DFT results

Task: estimate the r2SCAN result for tetragonal YPt₃Sn (I4mm, no. 107).
Answer: Bader partial charge averaged over Y sites 1.85 e, Bader partial charge averaged over Pt sites -0.83 e and Bader partial charge averaged over Sn sites 0.63 e

Task: estimate the HSE06 result for C7H8ClN3O4S2 (P21).
Answer: calculated band-gap energy 4.27 eV